Simulation summary

Q: What does PET-OMAD-S (machine-learned potential) give for Zn2SO (P-4m2)?
A: The bulk modulus is 101 GPa.

Q: What does DFT (PBE) give for Cs3NaF4 (Pm-3m)?
A: The bulk modulus is 23 GPa.